DFT results

According to ωB97M-V//ωB97X-D3(BJ), gaseous AsF2 (name: arsenic difluoride) has a weight of As-centered 4p orbitals in the vertical-ionization hole orbital of 82 %, a weight of F-centered 2p orbitals in the vertical-ionization hole orbital of 15 % and an RMS radius of the vertically ionized orbital of 1.5 Å.
At the ωB97M-V//ωB97X-D3(BJ) level, gaseous As(SH) (name: (sulfanyl)arsenic) shows a weight of As-centered 4p orbitals in the vertical-ionization hole orbital of 70 %, a weight of S-centered 3p orbitals in the vertical-ionization hole orbital of 29 % and an RMS radius of the vertically ionized orbital of 1.8 Å.
At the ωB97M-V//ωB97X-D3(BJ) level, gaseous AsBr (name: arsenic monobromide) shows a weight of As-centered 4p orbitals in the vertical-ionization hole orbital of 80 %, a weight of Br-centered 4p orbitals in the vertical-ionization hole orbital of 19 % and an RMS radius of the vertically ionized orbital of 1.7 Å.
According to ωB97M-V//ωB97X-D3(BJ), gaseous AsMe3 (name: trimethylarsine) has a weight of As-centered 4p orbitals in the vertical-ionization hole orbital of 61 %, a weight of C-centered 2p orbitals in the vertical-ionization hole orbital of 14 %, a weight of As-centered 4s orbitals in the vertical-ionization hole orbital of 14 %, a weight of H-centered 1s orbitals in the vertical-ionization hole orbital of 10 % and an RMS radius of the vertically ionized orbital of 1.7 Å.
According to ωB97M-V//ωB97X-D3(BJ), gaseous AsH(iPr) (name: hydrido(isopropyl)arsenic) has a weight of As-centered 4p orbitals in the vertical-ionization hole orbital of 95 % and an RMS radius of the vertically ionized orbital of 1.6 Å.
At the ωB97M-V//ωB97X-D3(BJ) level, gaseous As(OEt)2 (name: diethoxoarsenic) shows a weight of As-centered 4p orbitals in the vertical-ionization hole orbital of 80 %, a weight of O-centered 2p orbitals in the vertical-ionization hole orbital of 15 % and an RMS radius of the vertically ionized orbital of 1.6 Å.
According to ωB97M-V//ωB97X-D3(BJ), gaseous AsH2(OMe) (name: methoxyarsine) has a weight of As-centered 4p orbitals in the vertical-ionization hole orbital of 62 %, a weight of H-centered 1s orbitals in the vertical-ionization hole orbital of 15 %, a weight of As-centered 4s orbitals in the vertical-ionization hole orbital of 15 % and an RMS radius of the vertically ionized orbital of 1.6 Å.
At the ωB97M-V//ωB97X-D3(BJ) level, gaseous As(vinyl)2 (name: divinylarsenic) shows a weight of As-centered 4p orbitals in the vertical-ionization hole orbital of 68 %, a weight of C-centered 2p orbitals in the vertical-ionization hole orbital of 31 % and an RMS radius of the vertically ionized orbital of 2.1 Å.
According to ωB97M-V//ωB97X-D3(BJ), gaseous AsH2(tBu) (name: (tert-butyl)arsine) has a weight of As-centered 4p orbitals in the vertical-ionization hole orbital of 62 %, a weight of C-centered 2p orbitals in the vertical-ionization hole orbital of 19 %, a weight of H-centered 1s orbitals in the vertical-ionization hole orbital of 9 %, a weight of As-centered 4s orbitals in the vertical-ionization hole orbital of 9 % and an RMS radius of the vertically ionized orbital of 1.9 Å.